First-principles data

ScAg4 on Ge(001) | DFT-r2SCAN | interfacial energy: 0.40 J m⁻²
α-Ga<sub>2</sub>O<sub>3</sub>(11-20) covered by Nb | DFT-r2SCAN | interfacial energy: -2.99 J m⁻²